Computed values

With r2SCAN+rVV10, we obtain for InPt2Sr2 [C2/c] a compression modulus of 71 GPa.
Calculations on HfLaSbO6 [P312] with a fit to the RPA's screening (on r2SCAN's bands) yield a range-separation parameter μ of 1.41 Å⁻¹.
Calculations on Ti5CuSb3 [P63/mcm] with r²SCAN yield a modulus of elasticity in shear of 77 GPa and an E-modulus of 192 GPa.
With r²SCAN, we obtain for a (021)-oriented surface of Au3Hf [Pmmn] an E_ads(O) from r2SCAN of -0.871 eV.
With r²SCAN, we obtain for a (331)-oriented surface of NiTi2 [Fd-3m] a surface energy per unit area of 2.2 J m⁻².
With r2SCANh, we obtain for Zn31GeO16S16 [C2] a cell volume per atom of 15 A^3/atom.
Calculations on Bi3Ca6O2 [I4/mmm] with a learned potential, on slabs that it relaxed and DFT didn't yield a Wulff-averaged surface energy from slabs optimized by a machine learning interatomic potential without DFT relaxation of 0.65 J m⁻², an area fraction of the dominant facet family in the Wulff shape (MLIP-relaxed slabs, no DFT relaxation) of 37 %, a flatness of the equilibrium crystal shape from slabs relaxed with a machine-learning potential rather than DFT of 1.423, a Wulff shape elongation (MLIP-relaxed slabs, no DFT relaxation) of 1 and an equilibrium morphology sphericity (slabs optimised by ML potential, not by DFT) of 0.90.
With RPBE, we obtain for the (11-20) surface of Er2Cu11Ga6 [R-3m] (slab: large) a S adsorption energy (RPBE) of -2.23 eV.